Calculated properties

scission of surface-bound CHCHO into surface-bound HCO and CH on Co(0001) / RPBE//rev-vdW-DF2 (remark: not checked against measurements) / ΔrE for separately adsorbed species: 0.30 eV
SiOCH model surface of methylated a-SiO2 (2.8 Si-CH3/nm², 1.4 OH/nm²), reaction BuNH2 → C4H10N* + H* (by N-H scission, opening one of the surface's Si-O bonds; BuNH2 = butylamine), 1.45 nm² cell / HSE06-D3(BJ)//r²SCAN+rVV10 (remark: not checked against measurements; one patch of a glass that a learned potential made; the slab may have a lower form) / reaction energy with the products still adsorbed, referenced to the separated reactants: -0.59 eV
CH3N(CH3)CHCH(CH3)O(a) → CH3CHCHN(CH3)CH3(a) + O(a) on NiSi(111)-Ni/Si / optB88-vdW//rev-vdW-DF2 (remark: the same calculation in rev-vdW-DF2 missed its lab check) / ETS − EIS, with the adsorbed reactant as initial state: 1.04 eV
Si vacancy with added 2 H near the interface of SiO2 on the polar faces of 4H-SiC, 3.2 Å into the 4H-SiC from interface 1, the Si face, (0001), of 4H-SiC against SiO2 / r2SCAN (remark: one site in one model; shallow levels aren't counted; a broken-symmetry spin state) / trap charge state in equilibrium with EF at Ev of 4H-SiC: 0.00 e / stable charge state at the CBM of 4H-SiC: -2 e
polar o-phase (Pca21) HfO2 (110) film with 8 layers of metal ions and vacuum on both sides, polar axis c, with 3 HCl taken up on each face per 36 Å² cell / r²SCAN+rVV10 (remark: not checked against measurements; some molecules are loosely bound and turn easily; sensitive to the arrangement of H) / bulk-referenced out-of-plane strain between cation planes 7 and 8 (labeled from the higher-vacuum-level side): 2.6 %
elemental silicon-I, iron interstitial, net spin 3 μB at charge +1 and 2 μB at charge 0 / HSE06 + one-dimensional multiphonon theory (remark: this level is far from its measurements; other routes probably dominate; such values missed their lab check badly, and real capture can be far faster) / direct MPE electron capture cross section at 300 K (initial charge +1): 1.1e-16 cm² / direct MPE electron capture cross section at 150 K (initial charge +1): 2.6e-17 cm² / direct MPE electron capture cross section at 450 K (initial charge +1): 3.3e-16 cm² / direct multiphonon electron capture coefficient at 300 K for the defect in charge state +1: 2.4e-09 cm³/s / activation energy of the electron capture cross-section near 300 K, charge state +1: 0.07 eV
gaseous isoprene, name: 2-methyl-1,3-butadiene / ωB97X-D3(BJ) / sum of Hirshfeld atomic charges within each CH2 group: -0.01 e / q_Hirshfeld(CH group): 0.00 e / Hirshfeld atomic charge of the C with no bonds to H: -0.02 e / q_Hirshfeld(CH3 group): 0.04 e
Ru(0001)/RuAl(110) junction between hcp Ru and CsCl-type RuAl, listed from the bottom up, matched at 15:8 surface cells, strained by up to 2%, close-packed rows parallel / LAK + Landauer transport (remark: the same calculation in r2SCAN missed its lab check on sharp joins of pure metals; an idealized interface) / specific resistance (resistance × area): 1.21 fΩ m² / mean reflection coefficient for electrons arriving from the bottom Ru layer: 68.2 % / mean backscattering probability for electrons from the upper RuAl: 60.3 % / Landauer G/A: 0.5323 ×10¹⁵ S/m²
Br⁺ elimination from RhBr4⁺ in vacuum to yield RhBr3 / ωB97M-V//ωB97X-D3(BJ) (remark: not checked against measurements; a ground state's spin is unsure) / dissociation energy at 0 K: 3.71 eV
atomic F adsorbed on amorphous Al2O3 with 7.2 F per nm², coverage 0.90 per nm² / RPBE-D3//r²SCAN+rVV10 (remark: not checked against measurements; one small patch, and a learned potential made the glass; the surface is metastable, as it has a lower form; a bond of the surface opens) / E_ads (negative for stable adsorption): -2.53 eV / adsorption energy E_ads, with ½ E(F2) as the adsorbate reference: -1.55 eV
low-density a-InGaZnO4 (ρ = 5.24 g/cm³), O atom (bonded to 1 Ga and 3 Zn; 3.66 Å from the defect) at interstitial H (charge -1; as H on metal; nearest metals Zn at 1.6 Å, Zn at 1.7 Å, Ga at 3.0 Å, In at 3.1 Å and Zn at 3.1 Å) / LAK on r²SCAN geometries (remark: such values missed their lab check; a learned potential made the glass; usually not the lowest form at this charge; includes a lasting rearrangement of the glass) / oxygen-17 quadrupolar coupling C_Q: -1.85 MHz
the reaction Ru(tmm)(CO)3* → Ru(CO)3* + tmm* on Ru(0001) precovered with 5.0 O per nm², 1.59 nm² cell, tmm: trimethylenemethane / rev-vdW-DF2 (remark: this method missed its lab check on clean surfaces' barriers; DFT didn't follow the whole path; the clean surface's value is doubtful; it binds differently on the clean surface) / difference in gas-referenced transition-state energy between the covered and clean surfaces (covered − clean): 1.00 eV
wurtzite AlN alloyed with B at 16.7% of the cation sites, (0001) film at +2% biaxial strain, one quasi-random Al40B8N48 cell, single domain / LDA (remark: not checked against measurements) / piezoelectric tensor element e33: 2.03 C/m² / piezoelectric tensor element e31: -0.48 C/m² / piezoelectric tensor element e15: -0.01 C/m² / piezoelectric modulus e31,f of a laterally clamped film: -1.20 C/m²
Si:Tl (Fd-3m, [Tl] = 7.7×10²⁰ cm⁻³, 1.56% of Si sites), periodic array of neutral dopants, at the undoped r2SCAN lattice, no spin-orbit coupling / LAK on r²SCAN geometries (remark: not checked against measurements) / ΔE on doping of the lowest split VBM level: -0.562 eV / spectral weight carried by the lowest component of the split valence band maximum: 23 % / dopant-induced energy shift of the second-lowest-lying state split from the valence-band edge: 0.276 eV / weight of the second-lowest split VBM level in the spectral function: 74 %
Ce-doped wurtzite Zn0.67Mg0.33O with Ce on 4.17% of cation sites and charge-compensating vacancies on 4.17% of cation sites, stress-free, one quasi-random Zn28Mg16Ce2O48 cell / HSE06 (remark: this method missed its lab check) / theoretical band-gap energy (counting any defect levels): 3.26 eV
Cu2O(100) with a bridging OH density of 5.6 nm⁻², as a model of the native oxide on Cu, reaction Ru(tmm)(CO)3 → Ru(tmm)(CO)2* + CO (Ru(tmm)(CO)3 = tricarbonyl(trimethylenemethane)ruthenium) at a full inhibitor layer of 3-hexyne (bound by hexyne + H* → C6H11*; 2.8 per nm²), 1.43 nm² cell, gas at 10 Pa / transition-state theory on rev-vdW-DF2//r²SCAN+rVV10 (remark: not checked against measurements; a higher saddle may lie on the way; an unconfirmed saddle; the separated products may be too high; with estimated vibrations) / log10 of the net turnover frequency in s⁻¹ at 150 °C, neglecting competing reactions: -30.8 / log10 of the net turnover frequency in s⁻¹ at 250 °C, neglecting competing reactions: -25.1 / log10 of the net turnover frequency in s⁻¹ at 350 °C, neglecting competing reactions: -21.3